At the GGA-PBE level, N substituting for C in Zr2CS MAX phase [P63/mmc] (1 in 8) (remark: doubtful: it includes the strain energy of another functional's geometry) shows a substitution energy E_sub of -1.47 eV.
At the rSCAN level, substitutional indium on the tin site in rhombohedral CaSnF₆ (calcium tin fluoride) [R3̄] (site fraction 1/4) (remark: doubtful: it includes the strain energy of another functional's geometry) shows a substitution energy E_sub of 4.11 eV.
According to MACE-MPA-0+D3(BJ) (machine-learned potential), substitutional silver on the zinc site (site 1 of 5) in rhombohedral SeTe₄Zn₅ [R3m] (site fraction 1/20) has a substitution energy E_sub of 1.12 eV.
According to PET-OMAD-S (machine-learned potential), Au substituting for Pt in Pt [Fm-3m] (1 in 27) has a substitution energy E_sub of 0.30 eV.
According to r²SCAN, substitutional boron on the carbon site (next to 6 Zr) in rhombohedral Zr₃NbC₄ (zirconium niobium carbide) [R3̄m] (site fraction 1/16) has a substitution energy E_sub of 1.26 eV.
According to SevenNet-l3i5 (machine-learned potential), substitutional zirconium on the scandium site in orthorhombic ScTaB₄ (scandium tantalum boride) [Pmmm] (site fraction 1/4) has a substitution energy E_sub of -0.04 eV.
According to MACE-MPA-0+D3(BJ) (machine-learned potential), substitutional tin on the aluminum site (site 1 of 5) in triclinic InAl₅P₆ (indium aluminum phosphide) [P1] (site fraction 1/10) has a substitution energy E_sub of 1.24 eV.
According to r²SCAN, substitutional carbon on the nitrogen site (next to 3 Ta and 3 W) in trigonal TiTaWN₃ (titanium tantalum tungsten nitride) [P3m1] (site fraction 1/12) has a substitution energy E_sub of 0.62 eV.